At the r2SCAN with spin–orbit coupling level, holes in CaBaGe [Pnma] (remark: The undoped crystal's own electrons and holes change the coefficient by 10 μV/K or more up to 10¹⁹ per cm³ at 600 K and up to 10²⁰ at 900 K, and the second set's often at heavier doping and lower temperature too. Those values, of which some even have their sign reversed, hang on the gap, and on giving electrons and holes the same relaxation time. r2SCAN usually makes a gap too narrow. HSE06 gives these bands a gap of 0.68 eV) shows a thermoelectric power (TEP) at 900 K with doping of 1e+19 per cubic centimetre of 43 μV/K.
At the HSE06 with spin–orbit coupling level, n-type carriers in RhTiAs [F-43m] shows a thermoelectric power (TEP) at 900 K with doping of 1e+18 per cubic centimetre of -861 μV/K, a thermoelectric power (TEP) at 900 K with doping of 1e+19 per cubic centimetre of -665 μV/K, a thermoelectric power (TEP) at 900 K with doping of 1e+20 per cubic centimetre of -468 μV/K and a thermoelectric power (TEP) at 900 K with doping of 1e+21 per cubic centimetre of -283 μV/K.
According to HSE06 with spin–orbit coupling, holes in LaHO [P4/nmm] has a thermoelectric power (TEP) at 900 K with doping of 1e+21 per cubic centimetre of 93 μV/K.
At the HSE06 with spin–orbit coupling level, n-type carriers in Li3NaSi6 [Pnma] shows a thermoelectric power (TEP) at 900 K with doping of 1e+18 per cubic centimetre of 8 μV/K.
According to r2SCAN with spin–orbit coupling, holes in Ta2NiSe7 [C2/m] (remark: The undoped crystal's own electrons and holes change the coefficient by 10 μV/K or more up to 10²⁰ per cm³ at 300 K, up to 10²¹ at 600 K and up to 10²¹ at 900 K, and the second set's often at heavier doping and lower temperature too. Those values, of which some even have their sign reversed, hang on the overlap, and on giving electrons and holes the same relaxation time. r2SCAN can close a real gap. HSE06 gives these bands no gap) has a thermoelectric power (TEP) at 900 K with doping of 1e+18 per cubic centimetre of 6 μV/K.
At the HSE06 with spin–orbit coupling level, holes in Ba5Nb2O10 [Cmc21] (remark: The holes are so heavy that they may hop rather than move in bands, which the calculation assumes) shows a thermoelectric power (TEP) at 900 K with doping of 1e+18 per cubic centimetre of 885 μV/K, a thermoelectric power (TEP) at 900 K with doping of 1e+19 per cubic centimetre of 686 μV/K, a thermoelectric power (TEP) at 900 K with doping of 1e+20 per cubic centimetre of 488 μV/K and a thermoelectric power (TEP) at 900 K with doping of 1e+21 per cubic centimetre of 290 μV/K.
At the r2SCAN with spin–orbit coupling level, holes in ZrCu2Se2S [C2/m] (remark: The undoped crystal's own electrons and holes change the coefficient by 10 μV/K or more up to 10¹⁸ per cm³ at 600 K and up to 10¹⁹ at 900 K, and the second set's often at heavier doping and lower temperature too. Those values hang on the gap, and on giving electrons and holes the same relaxation time. r2SCAN usually makes a gap too narrow) shows a thermoelectric power (TEP) at 900 K with doping of 1e+18 per cubic centimetre of 0 μV/K.
At the HSE06 with spin–orbit coupling level, n-type carriers in Na6Ge2S7 [C2/c] shows a thermoelectric power (TEP) at 900 K with doping of 1e+21 per cubic centimetre of -18 μV/K.
At the HSE06 with spin–orbit coupling level, n-type carriers in VAgK2S4 [Fddd] shows a thermoelectric power (TEP) at 900 K with doping of 1e+18 per cubic centimetre of -812 μV/K, a thermoelectric power (TEP) at 900 K with doping of 1e+19 per cubic centimetre of -614 μV/K, a thermoelectric power (TEP) at 900 K with doping of 1e+20 per cubic centimetre of -416 μV/K and a thermoelectric power (TEP) at 900 K with doping of 1e+21 per cubic centimetre of -217 μV/K.
At the HSE06 with spin–orbit coupling level, holes in Cu2SiO3 [Imm2] shows a thermoelectric power (TEP) at 900 K with doping of 1e+18 per cubic centimetre of 870 μV/K, a thermoelectric power (TEP) at 900 K with doping of 1e+19 per cubic centimetre of 672 μV/K, a thermoelectric power (TEP) at 900 K with doping of 1e+20 per cubic centimetre of 474 μV/K and a thermoelectric power (TEP) at 900 K with doping of 1e+21 per cubic centimetre of 277 μV/K.
According to DFT-HSE06, n-type carriers in Ir3ErB2 [P6/mmm] has a thermoelectric power (TEP) at 900 K with doping of 1e+18 per cubic centimetre of -14 μV/K, a thermoelectric power (TEP) at 900 K with doping of 1e+19 per cubic centimetre of -14 μV/K, a thermoelectric power (TEP) at 900 K with doping of 1e+20 per cubic centimetre of -14 μV/K and a thermoelectric power (TEP) at 900 K with doping of 1e+21 per cubic centimetre of -14 μV/K.
According to r2SCAN with spin–orbit coupling, holes in Ge3As2Te6 [R-3m] (remark: The undoped crystal's own electrons and holes change the coefficient by 10 μV/K or more up to 10¹⁸ per cm³ at 300 K, up to 10¹⁹ at 600 K and up to 10²⁰ at 900 K, and the second set's often at heavier doping and lower temperature too. Those values hang on the gap, and on giving electrons and holes the same relaxation time. r2SCAN usually makes a gap too narrow) has a thermoelectric power (TEP) at 900 K with doping of 1e+18 per cubic centimetre of 25 μV/K, a thermoelectric power (TEP) at 900 K with doping of 1e+19 per cubic centimetre of 47 μV/K, a thermoelectric power (TEP) at 900 K with doping of 1e+20 per cubic centimetre of 173 μV/K and a thermoelectric power (TEP) at 900 K with doping of 1e+21 per cubic centimetre of 108 μV/K.